[rev-vdW-DF2//r2SCAN+rVV10] MoF6 precursor or reactant on a fluorinated hexagonal wurtzite ZnO(10-10) surface with 11.9 fluorine atoms per nm², coverage 0.75 per nm², reacted: split into MoOF5 (with O from the surface, on Zn) and F (on Zn), 1 Mo-F bond opened (remark: not checked against measurements; the surface is metastable, as it has a lower form; other products may be lower): adsorption energy with surface reaction, referenced to the gas-phase molecule (exothermic negative) = -1.12 eV
[r2SCAN+rVV10] bare (100) face of TiN, WF6 adsorbed on a full inhibitor layer of acetic acid (bound by AcOH → C2H3O2* + ½ H2; 5.6 per nm²), A = 1.78 nm² per cell (remark: not checked against measurements; its electronic state is in doubt; the adsorbed precursor is ionized, so this holds only at about one per cell): energy of molecular adsorption, with negative values meaning bound = -1.05 eV